DFT results

Formula  Symmetry  Method  Remark  Formation energy [eV/atom]  measured
Pb2SSe  R-3m  DFT-LDA  doubtful: it includes the strain energy of another functional's geometry  -0.6  -
K2Pd3Te4  Fddd  DFT (PBE)  -  -0.6  -
CaP4SrZn4  C2/m  DFT (r2SCAN)  -  -0.8  -
NbS2Se2Sn  Cm  PW91  doubtful: it includes the strain energy of another functional's geometry  -0.6  -
Ge5PbSi3Sn  P1  r²SCAN+rVV10  doubtful: it includes the strain energy of another functional's geometry  0.1  -
SnO2  P3221  WC  doubtful: it includes the strain energy of another functional's geometry  -1.3  SnO2 (tetragonal, P42/mnm): formation enthalpy -581 kJ/mol (293 K)
niobium monophosphide (NbP)  I4_1md  PET-MAD-S 1.6 (machine-learned potential)  -  -1.1  -
TaNbAsP  Pc  DFT (r2SCAN)  doubtful: it includes the strain energy of another functional's geometry  -0.9  -
CdO3Zn2  Imm2  revPBE  doubtful: it includes the strain energy of another functional's geometry  -1.2  -
AuInSn  Amm2  optB88-vdW  doubtful: it includes the strain energy of another functional's geometry  -0.1  -
N2NbTa  P31m  PET-OMAD-S (machine-learned potential)  -  -1.3  -
Hf8Zr4Al3Ga  Fmm2  PET-OMat-S (machine-learned potential)  -  -0.1  -
AgSe3  Im-3m  DFT (PBE)  -  0.0  -
titanium(III) oxybromide (TiOBr)  Pmmn  SevenNet-l3i5 (machine-learned potential)  doubtful: it includes the strain energy of another functional's geometry  -2.2  -
SbScSe2Te  R3m  vdW-DF-cx  doubtful: it includes the strain energy of another functional's geometry  -0.9  -
GeS2Sn  Pmc2_1  rVV10  -  -0.5  -